Computed values

| Crystal | Space group | Case | Theory | Result |
|---|---|---|---|---|
| CaRuIrSi$_2$ | I-4m2 | - | HSE06 | DOS near E$_F$ (about ±0.2 eV) 0.366 states/eV per atom |
| LiNbS$_3$ | Amm2 | - | PBEsol | DOS near E$_F$ (about ±0.2 eV) 0.023 states/eV per atom |
| Ti2Sn | P63/mmc | +3% biaxial strain in the (0001) plane | r2SCAN | DOS near E$_F$ (about ±0.2 eV) 0.546 states/eV per atom; E$_{strain}$ 29.50 meV per atom; ⟨σ$_∥$⟩ (tension positive) 8.030 GPa |
| Ni3Ag | Pm-3m | - | PBEsol | DOS near E$_F$ (about ±0.2 eV) 1.433 states/eV per atom; mean carrier speed at the Fermi energy 2.375 10⁵ m/s; DOS spin polarization near E$_F$ -68.94 %; Voigt–Reuss–Hill shear modulus 79.39 GPa; Hill-averaged Young's modulus 209.0 GPa; C11 252.2 GPa |
| Ca4La4IrRu | I4/mmm | +1% biaxial strain in the (001) plane, other dimensions held | mBEEF | DOS near E$_F$ (about ±0.2 eV) 0.773 states/eV per atom |
| AlRuAs | P4/nmm | - | HSE06 | DOS near E$_F$ (about ±0.2 eV) 0.137 states/eV per atom; Voigt–Reuss–Hill shear modulus 81.99 GPa; Hill-averaged Young's modulus 208.8 GPa; C11 253.0 GPa; C12 120.2 GPa; C13 75.56 GPa |
| ordered Ta$_{0.5}$Nb$_{0.5}$ | Cmmm | - | HSE06 | DOS near E$_F$ (about ±0.2 eV) 1.088 states/eV per atom; mean carrier speed at the Fermi energy 6.758 10⁵ m/s |
| ScZrV$_2$P$_2$ | I4mm | - | r2SCAN | DOS near E$_F$ (about ±0.2 eV) 0.391 states/eV per atom |
| SbTe$_5$ | P2/m | ε$_{biax}$ = +2% in the (001) plane | optB86b-vdW | DOS near E$_F$ (about ±0.2 eV) 0.489 states/eV per atom |
| TiPtS3Se | P3m1 | -0.8% biaxial strain in the (0001) plane | LDA | DOS near E$_F$ (about ±0.2 eV) 0.297 states/eV per atom; E$_{strain}$ 1.373 meV per atom; ⟨σ$_∥$⟩ (tension positive) -1.442 GPa |
| LaYCuZn | F-43m | - | AM05 | DOS near E$_F$ (about ±0.2 eV) 0.989 states/eV per atom; mean carrier speed at the Fermi energy 3.211 10⁵ m/s |
| AgLaZnIn$_2$ | I4mm | lattice parameters set to MgLaZnIn$_2$ values | r2SCAN | DOS near E$_F$ (about ±0.2 eV) 0.482 states/eV per atom; isotropically averaged Drude plasma energy 4.937 eV; in-plane Drude plasma frequency 5.211 eV; bare c-axis plasma frequency ω$_p$,c 4.339 eV; orientation-averaged ρλ product 14.38 10⁻¹⁶ Ω m²; ρλ perpendicular to the c-axis 13.13 10⁻¹⁶ Ω m² |
| TaIrPtNi | Pmmm | - | PBEsol | DOS near E$_F$ (about ±0.2 eV) 0.280 states/eV per atom; mean carrier speed at the Fermi energy 3.746 10⁵ m/s; Voigt–Reuss–Hill shear modulus 146.3 GPa; Hill-averaged Young's modulus 376.7 GPa; ν (Hill average) 0.287; longitudinal wave velocity of the polycrystalline aggregate 5.150 km/s |
| Ti$_2$TaZn | P4/mmm | - | HSE06 | DOS near E$_F$ (about ±0.2 eV) 0.963 states/eV per atom; mean carrier speed at the Fermi energy 3.484 10⁵ m/s |
| Zn$_3$SeC$_3$ | P-6m2 | - | HSE06 | DOS near E$_F$ (about ±0.2 eV) 0.152 states/eV per atom |
| Co$_2$PtNi | I4/mmm | - | HISS | DOS near E$_F$ (about ±0.2 eV) 0.420 states/eV per atom; DOS spin polarization near E$_F$ -55.29 %; largest on-site spin moment 2.461 μ_B |
| Au$_3$AsTe$_4$ | I-42m | +2.25% biaxial strain in (001), no Poisson relaxation | r2SCAN | DOS near E$_F$ (about ±0.2 eV) 0.468 states/eV per atom; E$_{strain}$ 11.30 meV per atom; ⟨σ$_∥$⟩ (tension positive) 2.441 GPa |
| Hf$_3$SSe$_2$Te$_3$ | P3m1 | - | MN12-SX | DOS near E$_F$ (about ±0.2 eV) 0.115 states/eV per atom |
| ZrAuCuAl | F-43m | - | HSE06 | DOS near E$_F$ (about ±0.2 eV) 0.304 states/eV per atom; mean carrier speed at the Fermi energy 7.465 10⁵ m/s; Voigt–Reuss–Hill shear modulus 34.05 GPa; Hill-averaged Young's modulus 94.52 GPa; C11 166.4 GPa; C12 128.0 GPa |
| TiAlH$_6$ | R-3 | - | PBEsol+SOC | DOS near E$_F$ (about ±0.2 eV) 0.301 states/eV per atom |
| LaNiSb2 | P4/nmm | -0.5% biaxial strain in the (110) plane | PBEsol | DOS near E$_F$ (about ±0.2 eV) 0.674 states/eV per atom; E$_{strain}$ 0.479 meV per atom; ⟨σ$_∥$⟩ (tension positive) -0.684 GPa |
| La$_2$Au$_3$Ag | Pmm2 | - | r2SCAN | DOS near E$_F$ (about ±0.2 eV) 0.751 states/eV per atom; isotropically averaged Drude plasma energy 4.450 eV; orientation-averaged ρλ product 13.81 10⁻¹⁶ Ω m² |
| Sc$_5$Co$_4$Ni | P4/mmm | under uniaxial strain of +1.6% in the [100] direction | rMS-RPBEl | DOS near E$_F$ (about ±0.2 eV) 0.436 states/eV per atom; DOS spin polarization near E$_F$ 27.75 %; largest on-site spin moment 1.020 μ_B |
| Ti$_3$NbC$_2$N$_2$ | P4mm | - | SCAN | DOS near E$_F$ (about ±0.2 eV) 0.366 states/eV per atom |